Simulation summary

Calculations on C$_{18}$H$_{12}$N$_2$S$_2$ (C2) with r2SCAN+rVV10 shifted to the HSE06 gap yield a static refractive index n(0) of 1.90, a high-frequency dielectric constant ε$_∞$ of 3.59, a RI at 589 nm of 1.97, a double refraction at long wavelengths of 0.162, a refractive-index anisotropy at 589 nm of 0.166 and a V$_d$ of 16.
With DFT-r2SCAN, we obtain for HfFe3Si2 (C2/m) a first-neighbor distance r(Fe–Si) of 2.23 Å, a closest Fe–Fe contact distance of 2.42 Å and a first-neighbor distance r(Hf–Si) of 2.80 Å.